DFT results

Si, interstitial C atom adjacent to an interstitial O atom, charge 0, Cs symmetry, local vibrational mode: the highest of 5 | PBEsol at r2SCAN's lattice | harmonic wavenumber (64-site cell, one k-point) 1104 cm-1